{"compound": "Ge4Se3S", "space_group": "P-1", "system": "interstitial Cu, an ordered alloy", "method": "DD-RSH-CAM + a hydrogenic model with r2SCAN's band mass", "remark": "a lower state may be missing; less sure for a partly filled d or f shell; this method missed its lab check", "(+1/0) charge transition level above the VBM [eV]": 1.40, "(+1/0) charge transition level below the CBM [eV]": 0.01}
{"compound": "interstitial Ca in amorphous SiBCN containing 8% H", "system": "ensemble mean over amorphous models, lowest-energy site in each", "method": "DD-PBE0 on r2SCAN geometries", "remark": "not checked against measurements; the glass is a bond-switching model; the guest binds to a flaw of the glass in some cells; a charge between them is left out, as it didn't stay on the guest", "(+2/0) charge transition level above the VBM [eV]": 1.42}